Relaxed structures from a DFT study of SF6 adsorbed on fluorinated rutile SnO2(110), with 4.7 terminal F and 4.7 bridging F per nm²

They can include metastable forms and reference structures, such as a clean host or a free molecule. Learned potentials proposed many of the starting structures, and made any amorphous part.

A slab (F30O84SSn48), relaxed in r2SCAN+rVV10 with the first 78 atoms held:
163
Lattice="11.7086 0 0 4.0184 10.9974 0 0 0 35" pbc="T T F"
F 2.622 1.834 5.001
F 5.241 3.667 5.001
F 7.865 5.499 5.001
F 10.487 7.33 5.001
F 13.108 9.16 5.001
F 4.019 10.996 5
F 7.162 0.92 5.77
F 9.783 2.751 5.77
F 12.404 4.586 5.769
F 3.317 6.419 5.77
F 5.939 8.251 5.77
F 8.559 10.085 5.769
Sn 11.705 0.003 6.897
Sn 2.618 1.837 6.897
Sn 5.239 3.67 6.898
Sn 7.86 5.502 6.898
Sn 10.481 7.336 6.897
Sn 13.102 9.168 6.897
O 9.626 0.186 7.003
O 4.697 1.655 7.011
O 12.247 2.019 7.004
O 7.318 3.487 7.01
O 3.159 3.853 7.006
O 9.939 5.321 7.011
O 5.781 5.686 7.006
O 12.559 7.154 7.012
O 8.402 7.519 7.005
O 3.473 8.987 7.01
O 11.023 9.352 7.005
O 6.094 10.82 7.011
Sn 5.851 0.004 7.1
Sn 8.472 1.837 7.101
Sn 11.093 3.67 7.098
Sn 13.714 5.503 7.1
Sn 4.627 7.336 7.1
Sn 7.248 9.169 7.099
O 7.161 0.921 8.353
O 9.782 2.755 8.352
O 12.402 4.587 8.352
O 3.316 6.42 8.352
O 5.937 8.254 8.352
O 8.558 10.087 8.352
O 11.704 0.006 8.982
O 2.617 1.838 8.983
O 5.239 3.671 8.984
O 7.86 5.503 8.984
O 10.481 7.336 8.983
O 13.102 9.17 8.983
Sn 1.308 0.92 10.277
Sn 3.929 2.753 10.277
Sn 6.55 4.586 10.278
Sn 9.171 6.419 10.278
Sn 11.792 8.252 10.277
Sn 14.413 10.085 10.277
O 9.217 0.771 10.363
Sn 7.162 0.921 10.416
O 5.106 1.071 10.364
O 11.839 2.604 10.364
Sn 9.783 2.753 10.415
O 7.727 2.903 10.363
O 2.751 4.437 10.364
Sn 12.404 4.586 10.414
O 10.348 4.736 10.364
O 5.373 6.27 10.362
Sn 3.317 6.42 10.415
O 12.969 6.569 10.362
O 7.994 8.103 10.363
Sn 5.938 8.252 10.415
O 3.882 8.402 10.363
O 10.614 9.936 10.362
Sn 8.559 10.085 10.415
O 6.503 10.235 10.362
O 11.706 0.004 11.594
O 2.618 1.837 11.595
O 5.239 3.671 11.595
O 7.86 5.504 11.595
O 10.482 7.336 11.595
O 13.102 9.169 11.594
O 7.162 0.921 12.454
O 9.782 2.754 12.454
O 12.404 4.587 12.453
O 3.317 6.42 12.453
O 5.937 8.253 12.454
O 8.559 10.086 12.454
Sn 11.705 0.005 13.632
Sn 2.618 1.838 13.632
Sn 5.238 3.67 13.63
Sn 7.861 5.504 13.634
Sn 10.48 7.335 13.633
Sn 13.103 9.17 13.63
O 9.65 0.155 13.683
O 4.673 1.688 13.685
O 12.271 1.987 13.684
O 7.295 3.522 13.687
O 3.182 3.82 13.683
O 9.916 5.353 13.682
O 5.805 5.653 13.686
O 12.537 7.187 13.687
O 8.425 7.486 13.681
O 3.45 9.02 13.684
O 11.047 9.318 13.686
O 6.071 10.853 13.685
Sn 5.851 0.004 13.772
Sn 8.472 1.838 13.772
Sn 11.093 3.671 13.77
Sn 13.714 5.503 13.771
Sn 4.627 7.336 13.772
Sn 7.248 9.169 13.771
O 7.162 0.921 15.065
O 9.784 2.755 15.066
O 12.403 4.587 15.066
O 3.316 6.42 15.064
O 5.939 8.252 15.066
O 8.559 10.084 15.067
O 11.705 0.006 15.695
O 2.616 1.838 15.695
O 5.234 3.669 15.692
O 7.864 5.508 15.696
O 10.475 7.334 15.695
O 13.106 9.174 15.691
Sn 1.307 0.922 16.947
Sn 3.927 2.754 16.948
Sn 6.546 4.586 16.936
Sn 11.794 8.255 16.935
Sn 14.414 10.087 16.948
O 9.24 0.739 17.043
O 5.082 1.105 17.041
O 11.861 2.573 17.045
O 7.703 2.935 17.037
O 2.774 4.405 17.043
O 5.393 6.239 17.039
Sn 9.17 6.421 16.963
O 12.947 6.603 17.036
O 3.858 8.437 17.041
O 10.638 9.906 17.038
O 6.48 10.268 17.043
O 10.324 4.771 17.051
O 8.017 8.07 17.053
Sn 7.161 0.922 17.151
Sn 9.781 2.755 17.153
Sn 12.403 4.589 17.153
Sn 3.316 6.421 17.15
Sn 5.937 8.253 17.153
Sn 8.559 10.086 17.153
F 11.706 0.006 18.278
F 2.616 1.837 18.278
F 5.239 3.672 18.273
F 7.842 5.491 18.27
F 10.499 7.35 18.268
F 13.101 9.169 18.272
F 7.16 0.924 19.049
F 3.315 6.423 19.048
F 9.779 2.75 19.051
F 12.41 4.59 19.051
F 5.928 8.256 19.051
F 8.56 10.096 19.051
F 9.81 5.516 20.248
F 8.532 7.345 20.236
F 10.485 7.356 21.303
F 7.907 5.555 21.401
S 9.196 6.456 21.364
F 9.86 5.568 22.472
F 8.584 7.393 22.46

A slab (F30O84SSn48), relaxed in r2SCAN+rVV10 with the first 78 atoms held:
163
Lattice="11.7086 0 0 4.0184 10.9974 0 0 0 35" pbc="T T F"
F 2.622 1.834 5.001
F 5.241 3.667 5.001
F 7.865 5.499 5.001
F 10.487 7.33 5.001
F 13.108 9.16 5.001
F 4.019 10.996 5
F 7.162 0.92 5.77
F 9.783 2.751 5.77
F 12.404 4.586 5.769
F 3.317 6.419 5.77
F 5.939 8.251 5.77
F 8.559 10.085 5.769
Sn 11.705 0.003 6.897
Sn 2.618 1.837 6.897
Sn 5.239 3.67 6.898
Sn 7.86 5.502 6.898
Sn 10.481 7.336 6.897
Sn 13.102 9.168 6.897
O 9.626 0.186 7.003
O 4.697 1.655 7.011
O 12.247 2.019 7.004
O 7.318 3.487 7.01
O 3.159 3.853 7.006
O 9.939 5.321 7.011
O 5.781 5.686 7.006
O 12.559 7.154 7.012
O 8.402 7.519 7.005
O 3.473 8.987 7.01
O 11.023 9.352 7.005
O 6.094 10.82 7.011
Sn 5.851 0.004 7.1
Sn 8.472 1.837 7.101
Sn 11.093 3.67 7.098
Sn 13.714 5.503 7.1
Sn 4.627 7.336 7.1
Sn 7.248 9.169 7.099
O 7.161 0.921 8.353
O 9.782 2.755 8.352
O 12.402 4.587 8.352
O 3.316 6.42 8.352
O 5.937 8.254 8.352
O 8.558 10.087 8.352
O 11.704 0.006 8.982
O 2.617 1.838 8.983
O 5.239 3.671 8.984
O 7.86 5.503 8.984
O 10.481 7.336 8.983
O 13.102 9.17 8.983
Sn 1.308 0.92 10.277
Sn 3.929 2.753 10.277
Sn 6.55 4.586 10.278
Sn 9.171 6.419 10.278
Sn 11.792 8.252 10.277
Sn 14.413 10.085 10.277
O 9.217 0.771 10.363
Sn 7.162 0.921 10.416
O 5.106 1.071 10.364
O 11.839 2.604 10.364
Sn 9.783 2.753 10.415
O 7.727 2.903 10.363
O 2.751 4.437 10.364
Sn 12.404 4.586 10.414
O 10.348 4.736 10.364
O 5.373 6.27 10.362
Sn 3.317 6.42 10.415
O 12.969 6.569 10.362
O 7.994 8.103 10.363
Sn 5.938 8.252 10.415
O 3.882 8.402 10.363
O 10.614 9.936 10.362
Sn 8.559 10.085 10.415
O 6.503 10.235 10.362
O 11.706 0.004 11.594
O 2.618 1.837 11.595
O 5.239 3.671 11.595
O 7.86 5.504 11.595
O 10.482 7.336 11.595
O 13.102 9.169 11.594
O 7.162 0.921 12.454
O 9.783 2.754 12.454
O 12.404 4.587 12.453
O 3.317 6.42 12.454
O 5.938 8.252 12.454
O 8.559 10.085 12.454
Sn 11.705 0.004 13.63
Sn 2.619 1.838 13.633
Sn 5.238 3.67 13.634
Sn 7.861 5.504 13.631
Sn 10.482 7.336 13.633
Sn 13.103 9.169 13.632
O 9.649 0.154 13.683
O 4.675 1.687 13.681
O 12.271 1.986 13.686
O 7.295 3.521 13.686
O 3.183 3.82 13.681
O 9.917 5.354 13.684
O 5.805 5.652 13.687
O 12.538 7.187 13.685
O 8.426 7.486 13.684
O 3.45 9.019 13.683
O 11.047 9.318 13.685
O 6.071 10.853 13.686
Sn 5.851 0.005 13.771
Sn 8.472 1.838 13.772
Sn 11.094 3.67 13.771
Sn 13.715 5.503 13.771
Sn 4.627 7.336 13.772
Sn 7.249 9.169 13.772
O 7.161 0.921 15.066
O 9.783 2.754 15.064
O 12.405 4.587 15.066
O 3.316 6.419 15.066
O 5.938 8.253 15.064
O 8.559 10.087 15.066
O 11.702 0.002 15.691
O 2.624 1.841 15.696
O 5.234 3.667 15.696
O 7.865 5.506 15.691
O 10.482 7.337 15.695
O 13.102 9.169 15.695
Sn 1.305 0.919 16.936
Sn 6.553 4.589 16.936
Sn 9.172 6.421 16.949
Sn 11.793 8.253 16.948
Sn 14.412 10.085 16.948
O 9.241 0.738 17.042
O 11.86 2.572 17.037
Sn 3.929 2.754 16.964
O 7.706 2.936 17.037
O 10.325 4.77 17.042
O 5.396 6.239 17.037
O 12.947 6.601 17.044
O 8.018 8.07 17.042
O 3.859 8.435 17.042
O 10.638 9.904 17.044
O 6.48 10.266 17.037
O 5.082 1.104 17.052
O 2.775 4.404 17.052
Sn 7.162 0.922 17.153
Sn 9.783 2.754 17.15
Sn 12.404 4.586 17.153
Sn 3.318 6.42 17.153
Sn 5.938 8.253 17.15
Sn 8.558 10.086 17.153
F 11.707 0.005 18.273
F 2.599 1.825 18.269
F 5.258 3.684 18.269
F 7.86 5.503 18.273
F 10.483 7.337 18.278
F 13.102 9.168 18.278
F 9.783 2.754 19.048
F 5.938 8.252 19.048
F 7.17 0.92 19.051
F 12.396 4.587 19.05
F 3.319 6.427 19.05
F 8.557 10.077 19.051
F 4.572 1.84 20.236
F 3.292 3.668 20.24
F 2.641 1.847 21.342
S 3.929 2.749 21.36
F 5.218 3.652 21.355
F 4.566 1.833 22.461
F 3.288 3.656 22.465

A slab (F30O84SSn48), relaxed in r2SCAN+rVV10 with the first 78 atoms held:
163
Lattice="11.7086 0 0 4.0184 10.9974 0 0 0 35" pbc="T T F"
F 2.622 1.834 5.001
F 5.241 3.667 5.001
F 7.865 5.499 5.001
F 10.487 7.33 5.001
F 13.108 9.16 5.001
F 4.019 10.996 5
F 7.162 0.92 5.77
F 9.783 2.751 5.77
F 12.404 4.586 5.769
F 3.317 6.419 5.77
F 5.939 8.251 5.77
F 8.559 10.085 5.769
Sn 11.705 0.003 6.897
Sn 2.618 1.837 6.897
Sn 5.239 3.67 6.898
Sn 7.86 5.502 6.898
Sn 10.481 7.336 6.897
Sn 13.102 9.168 6.897
O 9.626 0.186 7.003
O 4.697 1.655 7.011
O 12.247 2.019 7.004
O 7.318 3.487 7.01
O 3.159 3.853 7.006
O 9.939 5.321 7.011
O 5.781 5.686 7.006
O 12.559 7.154 7.012
O 8.402 7.519 7.005
O 3.473 8.987 7.01
O 11.023 9.352 7.005
O 6.094 10.82 7.011
Sn 5.851 0.004 7.1
Sn 8.472 1.837 7.101
Sn 11.093 3.67 7.098
Sn 13.714 5.503 7.1
Sn 4.627 7.336 7.1
Sn 7.248 9.169 7.099
O 7.161 0.921 8.353
O 9.782 2.755 8.352
O 12.402 4.587 8.352
O 3.316 6.42 8.352
O 5.937 8.254 8.352
O 8.558 10.087 8.352
O 11.704 0.006 8.982
O 2.617 1.838 8.983
O 5.239 3.671 8.984
O 7.86 5.503 8.984
O 10.481 7.336 8.983
O 13.102 9.17 8.983
Sn 1.308 0.92 10.277
Sn 3.929 2.753 10.277
Sn 6.55 4.586 10.278
Sn 9.171 6.419 10.278
Sn 11.792 8.252 10.277
Sn 14.413 10.085 10.277
O 9.217 0.771 10.363
Sn 7.162 0.921 10.416
O 5.106 1.071 10.364
O 11.839 2.604 10.364
Sn 9.783 2.753 10.415
O 7.727 2.903 10.363
O 2.751 4.437 10.364
Sn 12.404 4.586 10.414
O 10.348 4.736 10.364
O 5.373 6.27 10.362
Sn 3.317 6.42 10.415
O 12.969 6.569 10.362
O 7.994 8.103 10.363
Sn 5.938 8.252 10.415
O 3.882 8.402 10.363
O 10.614 9.936 10.362
Sn 8.559 10.085 10.415
O 6.503 10.235 10.362
O 11.706 0.004 11.594
O 2.618 1.837 11.595
O 5.239 3.671 11.595
O 7.86 5.504 11.595
O 10.482 7.336 11.595
O 13.102 9.169 11.594
O 7.161 0.922 12.454
O 9.782 2.755 12.454
O 12.403 4.589 12.453
O 3.315 6.422 12.454
O 5.937 8.254 12.454
O 8.558 10.087 12.454
Sn 11.705 0.006 13.632
Sn 2.617 1.839 13.632
Sn 5.239 3.672 13.633
Sn 7.859 5.504 13.633
Sn 10.481 7.338 13.631
Sn 13.102 9.17 13.632
O 9.649 0.155 13.682
O 4.673 1.689 13.688
O 12.27 1.988 13.682
O 7.294 3.522 13.685
O 3.183 3.821 13.683
O 9.915 5.355 13.688
O 5.803 5.654 13.681
O 12.537 7.188 13.686
O 8.425 7.486 13.683
O 3.449 9.021 13.686
O 11.046 9.32 13.681
O 6.07 10.853 13.687
Sn 5.85 0.005 13.772
Sn 8.472 1.838 13.772
Sn 11.093 3.671 13.771
Sn 13.714 5.504 13.771
Sn 4.627 7.337 13.771
Sn 7.248 9.169 13.772
O 7.162 0.92 15.066
O 9.783 2.753 15.065
O 12.407 4.584 15.064
O 3.319 6.417 15.066
O 5.939 8.25 15.066
O 8.561 10.082 15.066
O 11.702 0.009 15.694
O 2.612 1.843 15.694
O 5.236 3.679 15.696
O 7.852 5.508 15.693
O 10.479 7.345 15.692
O 13.099 9.175 15.695
Sn 1.305 0.924 16.947
Sn 3.926 2.755 16.944
Sn 9.171 6.422 16.939
Sn 11.791 8.256 16.949
Sn 14.411 10.089 16.947
O 9.239 0.742 17.048
O 5.08 1.103 17.035
O 11.859 2.573 17.047
O 7.701 2.938 17.037
O 2.774 4.408 17.048
Sn 6.547 4.589 16.955
O 10.327 4.772 17.03
O 12.943 6.604 17.035
O 3.856 8.438 17.034
O 10.636 9.905 17.048
O 6.48 10.273 17.032
O 5.395 6.241 17.06
O 8.012 8.071 17.051
Sn 7.159 0.924 17.152
Sn 9.78 2.759 17.152
Sn 12.403 4.589 17.15
Sn 3.313 6.424 17.152
Sn 5.934 8.258 17.153
Sn 8.557 10.087 17.152
F 11.705 0.005 18.277
F 2.617 1.838 18.276
F 5.237 3.656 18.275
F 7.883 5.491 18.263
F 10.48 7.336 18.274
F 13.103 9.17 18.278
F 7.153 0.932 19.05
F 9.772 2.772 19.05
F 12.397 4.595 19.048
F 3.291 6.443 19.05
F 8.552 10.09 19.05
F 5.913 8.306 19.051
F 5.862 5.625 20.147
F 7.722 6.684 20.785
F 7.589 4.468 20.942
S 6.725 5.677 21.474
F 5.861 6.879 21.984
F 5.731 4.665 22.149
F 7.586 5.719 22.785

A slab (F30O84SSn48), relaxed in r2SCAN+rVV10 with the first 78 atoms held:
163
Lattice="11.7086 0 0 4.0184 10.9974 0 0 0 35" pbc="T T F"
F 2.622 1.834 5.001
F 5.241 3.667 5.001
F 7.865 5.499 5.001
F 10.487 7.33 5.001
F 13.108 9.16 5.001
F 4.019 10.996 5
F 7.162 0.92 5.77
F 9.783 2.751 5.77
F 12.404 4.586 5.769
F 3.317 6.419 5.77
F 5.939 8.251 5.77
F 8.559 10.085 5.769
Sn 11.705 0.003 6.897
Sn 2.618 1.837 6.897
Sn 5.239 3.67 6.898
Sn 7.86 5.502 6.898
Sn 10.481 7.336 6.897
Sn 13.102 9.168 6.897
O 9.626 0.186 7.003
O 4.697 1.655 7.011
O 12.247 2.019 7.004
O 7.318 3.487 7.01
O 3.159 3.853 7.006
O 9.939 5.321 7.011
O 5.781 5.686 7.006
O 12.559 7.154 7.012
O 8.402 7.519 7.005
O 3.473 8.987 7.01
O 11.023 9.352 7.005
O 6.094 10.82 7.011
Sn 5.851 0.004 7.1
Sn 8.472 1.837 7.101
Sn 11.093 3.67 7.098
Sn 13.714 5.503 7.1
Sn 4.627 7.336 7.1
Sn 7.248 9.169 7.099
O 7.161 0.921 8.353
O 9.782 2.755 8.352
O 12.402 4.587 8.352
O 3.316 6.42 8.352
O 5.937 8.254 8.352
O 8.558 10.087 8.352
O 11.704 0.006 8.982
O 2.617 1.838 8.983
O 5.239 3.671 8.984
O 7.86 5.503 8.984
O 10.481 7.336 8.983
O 13.102 9.17 8.983
Sn 1.308 0.92 10.277
Sn 3.929 2.753 10.277
Sn 6.55 4.586 10.278
Sn 9.171 6.419 10.278
Sn 11.792 8.252 10.277
Sn 14.413 10.085 10.277
O 9.217 0.771 10.363
Sn 7.162 0.921 10.416
O 5.106 1.071 10.364
O 11.839 2.604 10.364
Sn 9.783 2.753 10.415
O 7.727 2.903 10.363
O 2.751 4.437 10.364
Sn 12.404 4.586 10.414
O 10.348 4.736 10.364
O 5.373 6.27 10.362
Sn 3.317 6.42 10.415
O 12.969 6.569 10.362
O 7.994 8.103 10.363
Sn 5.938 8.252 10.415
O 3.882 8.402 10.363
O 10.614 9.936 10.362
Sn 8.559 10.085 10.415
O 6.503 10.235 10.362
O 11.706 0.004 11.594
O 2.618 1.837 11.595
O 5.239 3.671 11.595
O 7.86 5.504 11.595
O 10.482 7.336 11.595
O 13.102 9.169 11.594
O 7.161 0.922 12.454
O 9.781 2.755 12.454
O 12.403 4.589 12.453
O 3.316 6.422 12.454
O 5.937 8.254 12.454
O 8.558 10.087 12.454
Sn 11.704 0.005 13.631
Sn 2.618 1.839 13.633
Sn 5.238 3.671 13.633
Sn 7.86 5.505 13.631
Sn 10.481 7.337 13.633
Sn 13.102 9.17 13.632
O 9.649 0.154 13.682
O 4.673 1.688 13.685
O 12.27 1.987 13.682
O 7.294 3.522 13.688
O 3.182 3.821 13.68
O 9.916 5.354 13.686
O 5.804 5.653 13.683
O 12.537 7.188 13.687
O 8.425 7.487 13.682
O 3.449 9.02 13.686
O 11.046 9.319 13.683
O 6.07 10.853 13.688
Sn 5.85 0.005 13.771
Sn 8.472 1.838 13.772
Sn 11.093 3.671 13.771
Sn 13.714 5.504 13.771
Sn 4.627 7.336 13.772
Sn 7.248 9.169 13.771
O 7.162 0.92 15.066
O 9.786 2.751 15.064
O 12.406 4.585 15.066
O 3.317 6.417 15.066
O 5.939 8.249 15.065
O 8.56 10.084 15.066
O 11.7 0.01 15.693
O 2.615 1.846 15.696
O 5.231 3.674 15.693
O 7.858 5.512 15.692
O 10.478 7.341 15.695
O 13.099 9.174 15.695
Sn 1.305 0.922 16.943
Sn 6.55 4.589 16.938
Sn 9.17 6.422 16.948
Sn 11.79 8.256 16.947
Sn 14.411 10.088 16.947
O 9.238 0.74 17.047
O 5.08 1.105 17.038
O 11.861 2.575 17.048
Sn 3.926 2.756 16.956
O 7.706 2.939 17.03
O 10.322 4.771 17.034
O 5.391 6.238 17.049
O 12.944 6.605 17.034
O 8.015 8.072 17.047
O 3.858 8.439 17.033
O 10.636 9.906 17.048
O 6.477 10.267 17.035
O 2.773 4.408 17.061
Sn 7.159 0.926 17.152
Sn 9.782 2.756 17.151
Sn 12.401 4.59 17.152
Sn 3.314 6.425 17.153
Sn 5.936 8.254 17.152
Sn 8.556 10.089 17.152
F 11.705 0.005 18.275
F 2.616 1.82 18.274
F 5.261 3.66 18.264
F 7.858 5.503 18.274
F 10.482 7.337 18.278
F 13.102 9.169 18.277
F 7.151 0.939 19.05
F 9.776 2.762 19.048
F 12.375 4.612 19.049
F 5.931 8.257 19.049
F 8.55 10.097 19.05
F 3.296 6.469 19.051
F 3.215 3.788 20.134
F 5.089 4.788 20.821
F 4.914 2.57 20.898
S 4.069 3.775 21.467
F 3.223 4.975 22.015
F 3.051 2.759 22.099
F 4.92 3.755 22.785
